First-principles data

half-Heusler ScPtSb | r²SCAN | Bader charge of Pt: -1.59 e